Li2CuP in F-43m by HSE → theoretical direct band gap 2.30 eV, crystallographic density Dx 3.75 g/cc
RbAl₆Si₂F₂₇ in No. 187 by HSE → theoretical direct band gap 9.35 eV
Rb₃Y₃Se₄S₂ in No. 63 by HSE → theoretical direct band gap 3.27 eV, theoretical band gap with SOC 2.88 eV
OsPTe in No. 14 by HSE → theoretical direct band gap 2.37 eV, theoretical band gap with SOC 1.86 eV
Zn₂SnGeP₄ in No. 82 by r²SCAN → theoretical direct band gap 1.55 eV
Ca₅Zn₇Mo₆O₃₀ in No. 1 by HSE → theoretical direct band gap 3.71 eV, theoretical band gap with SOC 3.71 eV
Sr₃GeO₅ in No. 160 by HSE → theoretical direct band gap 5.23 eV
MoZn3In8Sn4Sb15Se in Cm by HSE → theoretical direct band gap 0.56 eV